Compound & Space group & Theory & Theoretical E$_{gap}$ [eV] \\
\hline
Cu2InAlO4 & C2/m & DD-r2SCANH & 2.8 \\